Calculations on TiAlGe (Cmcm) with r2SCAN yield a ⟨ε_2^inter⟩ (800–2500 nm) of 24.
With r2SCAN, we obtain for Mn4CoIrSi2 (P-4m2) a ⟨ε_2^inter⟩ (800–2500 nm) of 25.
Calculations on Y3SbAs2 (P-3m1) with r2SCAN+rVV10 yield a ⟨ε_2^inter⟩ (800–2500 nm) of 7.8.
Calculations on tetragonal Y₂RhIr₄Ge₃ (P4̄m2, No. 115) with r2SCAN yield a ⟨ε_2^inter⟩ (800–2500 nm) of 33.
With r2SCAN+rVV10, we obtain for tetragonal YInBi (I4/mmm, No. 139) a ⟨ε_2^inter⟩ (800–2500 nm) of 33.
With r2SCAN, we obtain for hexagonal HoRhSn (P6̄2m, No. 189) a ⟨ε_2^inter⟩ (800–2500 nm) of 21.
Calculations on tetragonal Mg₃Pd₄Sn (I4/mmm, No. 139) with r2SCAN yield a ⟨ε_2^inter⟩ (800–2500 nm) of 17.
With r2SCAN, we obtain for tetragonal Ti₂VAl (P4/mmm, No. 123) a ⟨ε_2^inter⟩ (800–2500 nm) of 30.
With r2SCAN, we obtain for tetragonal YPt₄Au₈ (I4/mmm, No. 139) a ⟨ε_2^inter⟩ (800–2500 nm) of 41.
Calculations on orthorhombic In₅Te₃ (Cmcm, No. 63) with r2SCAN+rVV10 yield a ⟨ε_2^inter⟩ (800–2500 nm) of 27.
With r2SCAN, we obtain for tetragonal Mn₂FePt (I4̄m2, No. 119) a ⟨ε_2^inter⟩ (800–2500 nm) of 25.
With r2SCAN, we obtain for Sc3Pd12Al (P4/mmm) a ⟨ε_2^inter⟩ (800–2500 nm) of 21.
Calculations on tetragonal LaPd₇Bi₂ (I4/mmm, No. 139) with r2SCAN yield a ⟨ε_2^inter⟩ (800–2500 nm) of 35.
Calculations on ZrNb2Al4 (I4/mmm) with r2SCAN yield a ⟨ε_2^inter⟩ (800–2500 nm) of 46.
Calculations on orthorhombic Pd₃Se (Cmcm, No. 63) with r2SCAN yield a ⟨ε_2^inter⟩ (800–2500 nm) of 41.
Calculations on tetragonal Sc₂IrPd₃Si₄ (P4̄m2, No. 115) with r2SCAN yield a ⟨ε_2^inter⟩ (800–2500 nm) of 21.
Calculations on monoclinic CoTeSe₂ (P2₁/m, No. 11) with r2SCAN+rVV10 yield a ⟨ε_2^inter⟩ (800–2500 nm) of 20.
With r2SCAN+rVV10, we obtain for tetragonal SrAu₂Bi₂ (I4/mmm, No. 139) a ⟨ε_2^inter⟩ (800–2500 nm) of 16.
Calculations on orthorhombic Th₂CoNiSi₄ (Amm2, No. 38) with r2SCAN yield a ⟨ε_2^inter⟩ (800–2500 nm) of 38.
Calculations on rhombohedral Y₂Zn₁₅Ga₂ (R3̄m, No. 166) with r2SCAN yield a ⟨ε_2^inter⟩ (800–2500 nm) of 48.
With r2SCAN, we obtain for Pd5Au4Zn (P4/mmm) a ⟨ε_2^inter⟩ (800–2500 nm) of 27.
Calculations on Sc4IrCu2Ga (R-3m) with r2SCAN yield a ⟨ε_2^inter⟩ (800–2500 nm) of 31.
With r2SCAN, we obtain for MgZrAl2 (P4/mmm) a ⟨ε_2^inter⟩ (800–2500 nm) of 18.
Calculations on Ba2BiAs2 (Cmmm) with r2SCAN+rVV10 yield a ⟨ε_2^inter⟩ (800–2500 nm) of 6.8.